{"formula": "a-SiO2 with a surface OH coverage of 4.1 per nm²", "case": "bis(hexafluoroacetylacetonato)copper adsorbed, simulation cell cross-section 2.90 nm²", "xc": "r2SCAN+rVV10", "remark": "not checked against measurements; one patch of a glass that a learned potential made; the slab has a lower form", "adsorption energy of the intact molecule, negative when bound [eV]": -1.41}
{"formula": "clean (111) surface of platinum", "case": "reaction [C5H4N]* + Hf(NMe2)4 → NMe2* + [C5H4N]Hf(NMe2)3* (Hf(NMe2)4 = tetrakis(dimethylamido)hafnium) at a full inhibitor layer of pyridine (bound by pyridine → C5H4N* + ½ H2; 4.2 per nm²), A = 1.67 nm², P = 10 Pa", "xc": "transition-state theory on optB88-vdW//r2SCAN+rVV10", "remark": "not checked against measurements; from a constrained structure, not a true saddle; the final products' energy is unknown; with estimated vibrations", "log10 of the site-normalized net reaction rate in s⁻¹ at 150 °C, with competing channels neglected": -41.3, "log10 of the site-normalized net reaction rate in s⁻¹ at 250 °C, with competing channels neglected": -34.8, "log10 of the site-normalized net reaction rate in s⁻¹ at 350 °C, with competing channels neglected": -30.4}